DFT results

r2SCAN+rVV10 run on hexafluorobutadiene adsorbed on GaN(0001), with OH on three in four of the top Ga atoms and H2O on the rest, coverage 0.95 per nm², intact (remark: the slab has an unscreened polarization field; the surface is metastable, as it has a lower form; at best metastable, as a reacted form is lower in r2SCAN+rVV10) finished: shortest nonbonded F···H distance between adsorbate F and surface H = 2.38 Å